DFT results

| Formula | Space group | Case | Functional | Remark | Vertical hole photoionization energy of the defect in charge state +4 [eV] |
|---|---|---|---|---|---|
| monoclinic hafnium oxide | P2₁/c, #14 | Br_O, O site in a shell of 3 Hf, mean radius 2.08 Å, charge states +4 and +3 with net moments of 1 μB and 0 μB respectively | DFT-HSE06 | it has rearranged away from the named sites; one charge is never the lowest (negative U); the host also self-traps holes; such energies were too low in their lab check | 1.32 |